1. excess fluorine atom in a-W64B20N16, averaged over cells, excluding ZPE: r²SCAN (remark: not checked against measurements; a most stable site has a host atom moved to another place, and a lower one may have been missed; a site's energy may be too low, if the glass itself settled; a cell of the glass isn't fully settled; a learned potential made the glass) solution energy at the most stable site (per atom, from F2 gas) -2.59 eV